Relaxed structures from a DFT study of O on P's site at the In core of the Lomer edge dislocation in InP (F-43m)

They can include metastable forms and reference structures, such as a clean host or a free molecule. Learned potentials proposed many of the starting structures, and made any amorphous part.

The defect in the dipole's cell (In280OP279, charge +3), relaxed in r2SCAN:
560
Lattice="20.6708 -20.9767 -2.0937 20.6722 20.9767 2.0832 0 0 16.707" pbc="T T T"
In 20.702 -18.759 -0.007
P 22.863 -17.255 -0.007
P 18.729 -17.207 -0.007
In 21.262 -12.772 -0.006
In 25.402 -12.802 -0.004
In 17.206 -12.647 -0.005
In 13.135 -12.462 -0.004
P 23.349 -11.266 -0.005
P 27.553 -11.342 -0.007
P 19.28 -11.201 -0.005
P 11.022 -11.112 -0.002
P 15.226 -11.098 -0.006
In 8.935 -6.959 0.007
In 13.065 -6.886 -0.027
In 17.199 -6.844 0.001
In 21.207 -6.745 -0.005
In 25.36 -6.734 -0.006
In 29.585 -6.645 -0.007
In 33.81 -6.644 -0.009
P 10.962 -5.506 -0.014
P 7.008 -5.364 -0.04
P 15.11 -5.447 0.007
P 19.122 -5.229 -0.006
P 23.234 -5.224 -0.006
P 27.415 -5.173 -0.007
P 35.982 -5.172 -0.009
P 31.697 -5.058 -0.008
In 12.404 -1.287 -0.048
In 1.562 -0.763 0.003
In 5.707 -0.822 0.022
In 16.308 -0.831 -0.003
In 20.473 -0.763 -0.006
In 24.685 -0.734 -0.007
In 38.7 -0.734 -0.01
In 28.969 -0.648 -0.008
In 34.42 -0.648 -0.009
P 9.055 -2.567 2.006
In 8.535 1.976 2.047
P 20.224 -20.2 2.084
In 23.124 -15.778 2.08
In 19.002 -15.741 2.082
P 25.297 -14.331 2.077
P 21.111 -14.247 2.082
P 17.115 -14.08 2.082
In 19.3 -9.761 2.086
In 23.37 -9.765 2.085
In 27.551 -9.791 2.082
In 11.027 -9.711 2.082
In 15.206 -9.686 2.072
P 8.918 -8.351 2.087
P 13.103 -8.305 2.056
P 17.268 -8.26 2.087
P 25.451 -8.255 2.082
P 21.315 -8.224 2.083
P 29.622 -8.201 2.081
In 10.988 -4.135 2.097
In 7.048 -4.012 2.094
In 14.985 -4.003 2.072
In 18.904 -3.766 2.08
In 23.019 -3.738 2.082
In 27.263 -3.66 2.081
In 36.123 -3.66 2.08
In 31.693 -3.507 2.08
P 12.941 -2.593 2.072
P 5.244 -2.28 2.089
P 16.786 -2.272 2.078
P 20.877 -2.218 2.081
P 25.044 -2.205 2.082
P 38.339 -2.204 2.078
P 29.364 -2.115 2.081
P 34.023 -2.115 2.079
In 13.525 2.031 2.07
In 4.213 2.192 2.085
In 17.834 2.195 2.079
In 22.012 2.216 2.081
In 26.104 2.248 2.082
In 37.285 2.249 2.078
In 29.917 2.756 2.081
In 33.47 2.754 2.08
P 11.02 3.213 2.079
P 6.49 3.579 2.063
P 15.576 3.612 2.077
P 19.855 3.725 2.082
P 23.986 3.766 2.082
P 27.809 4.069 2.081
P 35.577 4.068 2.079
P 31.695 4.469 2.081
In 8.946 8.029 2.085
In 13.101 8.028 2.083
In 17.319 8.18 2.083
In 21.459 8.212 2.082
In 25.502 8.318 2.081
In 29.583 8.512 2.082
P 11.024 9.617 2.086
P 15.165 9.636 2.084
P 19.372 9.718 2.083
P 23.443 9.786 2.08
P 27.482 9.863 2.083
In 17.369 14.247 2.083
In 21.53 14.243 2.079
In 25.575 14.196 2.05
P 19.498 15.758 2.081
P 23.617 15.764 2.078
In 9.651 -1.167 4.084
In 12.384 -1.165 4.108
P 25.474 12.762 4.141
In 20.698 -18.754 4.17
P 22.861 -17.252 4.17
P 18.726 -17.202 4.173
In 21.264 -12.773 4.173
In 25.41 -12.819 4.171
In 17.204 -12.645 4.167
In 13.135 -12.459 4.172
P 23.357 -11.276 4.171
P 27.555 -11.348 4.17
P 19.281 -11.202 4.175
P 11.024 -11.105 4.171
P 15.225 -11.092 4.16
In 8.933 -6.954 4.17
In 13.098 -6.938 4.162
In 17.196 -6.836 4.168
In 21.208 -6.746 4.17
In 25.36 -6.734 4.17
In 29.583 -6.646 4.169
In 33.803 -6.646 4.168
P 11.008 -5.571 4.156
P 6.938 -5.44 4.168
P 15.102 -5.437 4.152
P 19.125 -5.228 4.168
P 23.236 -5.225 4.169
P 27.414 -5.173 4.169
P 35.972 -5.173 4.167
P 31.693 -5.057 4.168
In 1.551 -0.761 4.176
In 5.694 -0.84 4.167
In 16.342 -0.834 4.16
In 20.487 -0.763 4.168
In 24.69 -0.734 4.17
In 38.694 -0.733 4.167
In 28.97 -0.647 4.17
In 34.417 -0.648 4.168
P 7.915 0.624 4.162
P 14.12 0.629 4.161
P 3.744 0.747 4.175
P 18.297 0.75 4.169
P 22.486 0.773 4.17
P 26.701 0.83 4.171
P 36.685 0.831 4.167
P 30.576 1.378 4.17
P 32.809 1.376 4.169
In 11.021 4.834 4.158
In 6.674 5.088 4.162
In 15.385 5.113 4.167
In 19.595 5.205 4.168
In 23.711 5.23 4.17
In 27.695 5.5 4.17
In 35.693 5.5 4.167
In 31.695 5.819 4.169
P 8.921 6.45 4.17
P 13.123 6.452 4.17
P 17.432 6.665 4.171
P 21.61 6.735 4.17
P 25.596 6.891 4.17
P 29.589 7.128 4.171
P 33.8 7.13 4.168
In 11.024 11.182 4.174
In 15.17 11.189 4.172
In 19.357 11.221 4.17
In 23.44 11.247 4.158
In 27.484 11.264 4.167
P 17.272 12.726 4.17
P 13.098 12.777 4.173
P 21.413 12.765 4.167
In 19.692 17.238 4.173
In 23.8 17.213 4.175
P 21.829 18.761 4.173
In 15.024 -4.042 6.242
P 9.116 -2.62 6.185
P 12.929 -2.641 6.159
In 8.54 2.032 6.226
In 13.518 2.041 6.221
In 17.835 2.205 6.247
P 23.443 9.794 6.248
P 20.219 -20.197 6.26
In 23.126 -15.779 6.261
In 18.999 -15.736 6.261
P 25.299 -14.332 6.267
P 21.112 -14.249 6.26
P 17.112 -14.072 6.261
In 19.296 -9.753 6.26
In 23.369 -9.765 6.256
In 27.549 -9.791 6.257
In 11.023 -9.713 6.26
In 15.224 -9.708 6.256
P 8.912 -8.354 6.254
P 13.121 -8.336 6.252
P 25.45 -8.255 6.257
P 17.263 -8.248 6.26
P 21.315 -8.223 6.258
P 29.62 -8.201 6.257
In 11.014 -4.238 6.269
In 7.029 -4.034 6.252
In 18.915 -3.772 6.257
In 23.023 -3.742 6.258
In 27.264 -3.661 6.258
In 36.121 -3.662 6.256
In 31.693 -3.508 6.257
P 5.252 -2.278 6.259
P 16.789 -2.274 6.253
P 20.882 -2.218 6.257
P 25.046 -2.205 6.258
P 38.338 -2.204 6.255
P 29.364 -2.115 6.258
P 34.022 -2.115 6.256
In 4.213 2.199 6.252
In 22.014 2.218 6.257
In 26.104 2.25 6.259
In 37.283 2.251 6.255
In 29.917 2.758 6.258
In 33.469 2.756 6.258
P 11.024 3.23 6.255
P 6.481 3.602 6.269
P 15.572 3.616 6.263
P 19.858 3.732 6.26
P 23.986 3.77 6.26
P 27.809 4.071 6.259
P 35.576 4.071 6.257
P 31.694 4.471 6.258
In 8.946 8.022 6.261
In 13.099 8.025 6.259
In 17.318 8.178 6.259
In 21.461 8.216 6.255
In 25.499 8.321 6.256
In 29.582 8.52 6.255
P 11.022 9.613 6.262
P 15.162 9.634 6.26
P 19.37 9.717 6.258
P 27.478 9.868 6.253
In 25.516 14.141 6.255
In 17.354 14.242 6.261
In 21.504 14.233 6.26
P 23.587 15.748 6.258
P 19.477 15.753 6.26
P 18.729 -17.205 8.349
In 21.261 -12.772 8.347
In 25.401 -12.801 8.346
In 13.134 -12.459 8.35
P 23.348 -11.265 8.346
P 27.553 -11.342 8.346
P 19.278 -11.201 8.346
In 8.913 -6.978 8.346
In 17.193 -6.831 8.348
In 21.208 -6.747 8.347
In 25.359 -6.735 8.346
In 29.582 -6.646 8.345
In 33.803 -6.646 8.344
P 11.01 -5.616 8.343
P 6.94 -5.435 8.348
P 15.095 -5.425 8.35
P 19.124 -5.227 8.348
P 23.234 -5.225 8.347
P 27.413 -5.173 8.346
P 35.972 -5.173 8.344
P 31.693 -5.058 8.345
In 12.948 -1.502 8.337
In 16.417 -0.833 8.347
In 20.504 -0.769 8.348
In 24.693 -0.735 8.347
In 38.69 -0.734 8.344
In 28.971 -0.648 8.346
In 34.416 -0.648 8.345
P 18.325 0.777 8.348
P 22.492 0.777 8.348
P 26.702 0.83 8.347
P 36.684 0.832 8.344
P 30.576 1.378 8.346
P 32.809 1.376 8.345
In 19.597 5.209 8.349
In 23.71 5.234 8.348
In 27.695 5.505 8.346
In 35.692 5.502 8.345
In 31.693 5.823 8.345
P 21.611 6.744 8.348
P 25.596 6.896 8.347
P 29.588 7.136 8.346
P 33.8 7.133 8.344
In 11.022 11.181 8.349
In 15.165 11.186 8.349
In 19.347 11.217 8.348
In 23.416 11.222 8.347
In 27.479 11.258 8.343
P 17.264 12.723 8.349
P 25.447 12.727 8.346
P 13.094 12.776 8.35
P 21.4 12.757 8.348
In 19.69 17.236 8.348
In 23.798 17.205 8.346
P 21.831 18.759 8.346
In 20.702 -18.757 8.351
P 22.865 -17.253 8.351
In 17.201 -12.643 8.353
P 11.023 -11.104 8.351
P 15.222 -11.088 8.357
In 13.119 -6.963 8.35
In 9.081 -1.517 8.396
In 1.535 -0.767 8.352
In 5.62 -0.837 8.351
P 7.933 0.657 8.361
P 14.108 0.665 8.35
P 3.717 0.775 8.354
In 11.021 4.832 8.352
In 6.677 5.09 8.368
In 15.383 5.118 8.352
P 8.924 6.451 8.355
P 13.122 6.453 8.352
P 17.431 6.667 8.351
P 20.23 -20.204 10.439
In 23.122 -15.774 10.438
In 19 -15.739 10.437
P 25.286 -14.314 10.434
P 21.108 -14.245 10.436
P 17.113 -14.078 10.438
In 19.298 -9.759 10.433
In 23.367 -9.761 10.435
In 27.55 -9.789 10.435
In 11.026 -9.716 10.441
P 8.916 -8.355 10.44
P 17.265 -8.257 10.429
P 25.449 -8.253 10.435
P 21.312 -8.221 10.437
P 29.621 -8.2 10.434
In 10.985 -4.248 10.414
In 7.013 -4.054 10.446
In 18.906 -3.772 10.439
In 23.018 -3.741 10.436
In 27.263 -3.661 10.435
In 36.123 -3.661 10.432
In 31.693 -3.508 10.434
P 5.25 -2.281 10.443
P 16.776 -2.272 10.444
P 20.874 -2.219 10.44
P 25.042 -2.206 10.436
P 38.34 -2.205 10.432
P 29.363 -2.115 10.435
P 34.023 -2.115 10.433
In 17.83 2.203 10.449
In 22.012 2.218 10.438
In 26.103 2.25 10.435
In 37.284 2.25 10.433
In 29.917 2.758 10.433
In 33.47 2.755 10.433
P 15.563 3.608 10.439
P 19.854 3.73 10.438
P 23.985 3.769 10.436
P 27.809 4.071 10.433
P 35.577 4.07 10.433
P 31.694 4.471 10.432
In 8.947 8.03 10.441
In 13.099 8.029 10.44
In 17.319 8.181 10.439
In 21.461 8.217 10.442
In 25.5 8.323 10.437
In 29.581 8.52 10.436
P 11.023 9.618 10.44
P 15.163 9.636 10.439
P 19.371 9.719 10.44
P 23.444 9.794 10.447
P 27.479 9.871 10.436
In 25.514 14.141 10.436
In 17.354 14.242 10.437
In 21.504 14.232 10.436
P 23.587 15.749 10.435
P 19.477 15.753 10.437
In 15.209 -9.692 10.451
P 13.105 -8.31 10.467
In 15.007 -4.034 10.452
P 12.894 -2.644 10.52
In 8.559 1.974 10.512
In 13.502 2.038 10.476
In 4.218 2.198 10.455
P 11.02 3.225 10.453
P 6.505 3.571 10.465
P 9.088 -2.638 10.602
In 20.699 -18.756 12.526
P 22.858 -17.252 12.525
P 18.726 -17.205 12.525
In 21.262 -12.771 12.525
In 25.401 -12.8 12.524
In 17.206 -12.647 12.527
In 13.134 -12.462 12.528
P 23.348 -11.265 12.524
P 27.553 -11.34 12.524
P 19.278 -11.2 12.524
P 11.022 -11.109 12.528
P 15.226 -11.097 12.531
In 8.931 -6.975 12.528
In 17.203 -6.85 12.519
In 21.206 -6.745 12.526
In 25.359 -6.734 12.524
In 29.585 -6.645 12.523
In 33.81 -6.644 12.523
P 15.108 -5.453 12.524
P 19.12 -5.228 12.528
P 23.234 -5.224 12.525
P 27.414 -5.173 12.523
P 35.982 -5.172 12.522
P 31.697 -5.057 12.522
In 1.558 -0.763 12.53
In 5.695 -0.827 12.522
In 16.317 -0.835 12.536
In 20.476 -0.763 12.527
In 24.686 -0.735 12.524
In 38.699 -0.734 12.521
In 28.969 -0.648 12.523
In 34.419 -0.648 12.522
P 14.065 0.612 12.54
P 3.744 0.748 12.534
P 18.277 0.746 12.527
P 22.478 0.771 12.524
P 26.697 0.828 12.523
P 36.689 0.829 12.521
P 30.575 1.377 12.521
P 32.809 1.375 12.521
In 11.019 4.843 12.541
In 6.664 5.117 12.529
In 15.383 5.116 12.528
In 19.594 5.205 12.527
In 23.711 5.231 12.525
In 27.694 5.501 12.522
In 35.691 5.501 12.522
In 31.694 5.819 12.521
P 8.92 6.46 12.53
P 13.123 6.457 12.529
P 17.431 6.666 12.526
P 21.609 6.735 12.527
P 25.596 6.893 12.524
P 29.588 7.13 12.521
P 33.799 7.131 12.521
In 11.024 11.184 12.528
In 15.171 11.19 12.528
In 19.358 11.222 12.528
In 23.44 11.246 12.537
In 27.481 11.259 12.528
P 17.272 12.727 12.528
P 13.098 12.778 12.528
P 21.413 12.766 12.53
In 19.691 17.236 12.525
In 23.797 17.208 12.522
P 21.83 18.76 12.526
In 13.07 -6.905 12.558
P 10.963 -5.526 12.565
P 7.007 -5.374 12.587
In 12.391 -1.24 12.617
P 7.953 0.537 12.601
P 25.474 12.762 12.552
In 9.642 -1.315 12.798
P 20.232 -20.206 14.611
In 23.122 -15.776 14.614
In 19.001 -15.74 14.613
P 25.283 -14.312 14.614
P 21.109 -14.246 14.613
P 17.114 -14.079 14.615
In 19.298 -9.757 14.613
In 23.368 -9.762 14.613
In 27.55 -9.788 14.613
In 11.021 -9.718 14.618
In 15.216 -9.695 14.617
P 8.919 -8.35 14.624
P 13.107 -8.325 14.622
P 17.267 -8.254 14.614
P 25.45 -8.253 14.612
P 21.313 -8.222 14.614
P 29.622 -8.2 14.612
In 10.923 -4.084 14.628
In 15.019 -4.061 14.62
In 7.316 -3.88 14.627
In 18.896 -3.765 14.616
In 23.015 -3.739 14.613
In 27.264 -3.66 14.612
In 36.143 -3.66 14.61
In 31.7 -3.509 14.611
O 9.176 -2.72 14.608
P 12.962 -2.67 14.613
P 5.413 -2.264 14.623
P 16.767 -2.275 14.618
P 20.87 -2.218 14.614
P 25.042 -2.205 14.612
P 38.374 -2.209 14.609
P 29.366 -2.116 14.611
P 34.036 -2.118 14.61
In 8.498 2.05 14.631
In 13.513 2.039 14.627
In 4.207 2.196 14.622
In 17.829 2.196 14.617
In 22.01 2.216 14.613
In 26.102 2.248 14.612
In 37.283 2.25 14.609
In 29.917 2.756 14.61
In 33.469 2.754 14.61
P 11.008 3.227 14.618
P 6.457 3.621 14.618
P 15.57 3.612 14.614
P 19.852 3.724 14.613
P 23.984 3.766 14.612
P 27.809 4.069 14.61
P 35.576 4.069 14.609
P 31.693 4.47 14.61
In 8.946 8.032 14.619
In 13.101 8.03 14.618
In 17.319 8.181 14.614
In 21.46 8.213 14.614
In 25.502 8.318 14.613
In 29.583 8.513 14.611
P 11.024 9.619 14.617
P 15.165 9.637 14.615
P 19.372 9.718 14.614
P 23.444 9.787 14.614
P 27.482 9.864 14.614
In 17.369 14.247 14.617
In 21.529 14.242 14.619
In 25.567 14.187 14.648
P 19.498 15.758 14.617
P 23.618 15.765 14.622
In 9.646 -1.34 16.522
P 7.965 0.537 16.648
P 14.054 0.603 16.695
P 3.747 0.747 16.705
P 18.276 0.743 16.7
P 22.477 0.77 16.7
P 26.698 0.828 16.7
P 36.689 0.828 16.696
P 30.576 1.377 16.699
P 32.809 1.374 16.698
In 11.019 4.834 16.706
In 6.66 5.12 16.708
In 15.386 5.118 16.701
In 19.594 5.203 16.701
In 23.71 5.23 16.701
In 27.695 5.499 16.699
In 35.692 5.5 16.698
In 31.694 5.818 16.699
P 8.921 6.457 16.705
P 13.123 6.455 16.703
P 17.434 6.669 16.701
P 21.609 6.735 16.701
P 25.597 6.889 16.7
P 29.588 7.128 16.7
P 33.799 7.128 16.698
In 11.025 11.184 16.705
In 15.171 11.19 16.703
In 19.356 11.221 16.702
In 23.43 11.233 16.702
In 27.492 11.255 16.703
P 17.273 12.727 16.703
P 25.468 12.735 16.704
P 13.099 12.778 16.704
P 21.413 12.763 16.702
In 19.743 17.244 16.703
In 23.918 17.22 16.705
P 21.915 18.75 16.703
